Q: What does MACE-MPA-0 (machine-learned potential) give for ordered Hf0.25Zr0.75Se2 (P-43m, #215)?
A: The lowest optical phonon at the zone centre (negative if imaginary) is 46.53 cm⁻¹.

Task: estimate the DFT-LDA result for MgZn2O3 (Cmc21) (-3% biaxial strain in the (001) plane).
Answer: mean electron effective mass 0.24 electron masses

Task: estimate the HSE06@PBE result for SiGe5N8 (Pm) (+0.75% uniaxial strain along [001]).
Answer: theoretical band gap 3.99 eV

Q: What does SevenNet-l3i5 (machine-learned potential) give for Hf2Ta3NbN6 (P-6m2)?
A: The formation energy is -1.34 eV per atom.

Q: What does DFT-LDA give for HfVS4 (P-6m2, #187) (ferromagnetic) (remark: doubtful: it includes the strain energy of another functional's geometry)?
A: The formation energy is -1.20 eV per atom.

Q: What does DFT (PBEsol) give for cubic perovskite RbZnF3 (shear strain of +2.25% between the [110] and [001] directions)?
A: The static dielectric constant is 8.1.

Task: estimate the GW (G0W0@PBE) result for ordered Sn0.5Ge0.5O (Cm, #8).
Answer: theoretical band gap 2.04 eV

Q: What does DFT (PBEsol) give for W2MoReS8 (P3m1) (remark: doubtful: it includes the strain energy of another functional's geometry)?
A: The formation energy is -0.85 eV per atom.